First-principles data

Formula, System, Method, Remark, Result
amorphous In-Zn-O with In:Zn = 1:2, "Zn atom (bonded to 4 O; 3.86 Å from the defect) at an O vacancy (charge +2; the missing O was bonded to 1 In and 3 Zn; nearest metals Zn at 1.9 Å, Zn at 2.3 Å, In at 2.3 Å, Zn at 2.6 Å and Zn at 2.9 Å)", r2SCAN, "not checked against measurements; a learned potential made the glass; without the cell's charged background, about 0.2 eV higher per unit of positive charge; with the core hole its sign may differ", Zn 1s BE shift (initial state only) vs. mean Zn BE of the defect-free film 0.31 eV; initial-state ΔBE(Zn 1s) vs. the same atom without the defect -0.14 eV
In2O3 in the amorphous phase, "O atom (bonded to 3 In; 2.98 Å from the defect) at an O vacancy with one H 3.8 Å away (charge -1; as H on metal; the missing O was bonded to 3 In; the metals nearest to the vacant site are In at 1.8 Å, In at 1.9 Å, In at 2.2 Å, In at 3.5 Å and In at 3.5 Å)", r2SCAN, "such values missed their lab check; a learned potential made the glass; it may ionize in a larger cell; metals trap two of the electrons, and in HSE06 such forms are almost never as stable as charge +1", oxygen-17 quadrupolar coupling C_Q 5.38 MHz; asymmetry parameter of the nuclear quadrupole interaction 0.22